Calculated properties

When Bi₃O₄Se₂Y (Amm2) (+1% biaxial strain in the (001) plane) is calculated with DFT (r2SCAN), the mean atomic volume is 18.6 Å³/atom.